Calculated properties

Q: What does Boltzmann equation in r²SCAN+rVV10 give for As2Te2Se in R-3m?
A: The mean width of the phonons, as a share of their frequency, in r2SCAN with dispersion forces at 300 K is 11.7 %.